First-principles data

- K3Tl3MgBr8 in R-3m: r²SCAN+rVV10 electron effective mass 1.00 m_e
- Ce4Mn4O11 in Pm, no. 6: r²SCAN+U electron effective mass 0.97 m_e
- LiY2OsO6 in P21/c, no. 14: r²SCAN electron effective mass 4.50 m_e
- Rb2SnVI6 in Fm-3m: r²SCAN+U+rVV10 electron effective mass 0.78 m_e
- KAl(BH4)4 in Fddd, no. 70: r²SCAN electron effective mass 1.40 m_e
- Ag2MnGeSe4 in Pmn21, no. 31: r²SCAN+rVV10 electron effective mass 0.20 m_e
- Sr2CoPoO6 in P21/c, no. 14: r²SCAN+U electron effective mass 0.63 m_e
- AuCrGeSe3 in Cmcm, no. 63: r²SCAN electron effective mass 1.70 m_e